{"compound": "LaScNb2Si2", "space_group": "Ima2", "method": "SevenNet-0 (machine-learned potential)", "remark": "doubtful: it relaxed to a cell whose proportions differ from the given one's by over 8%", "B0 [GPa]": 93}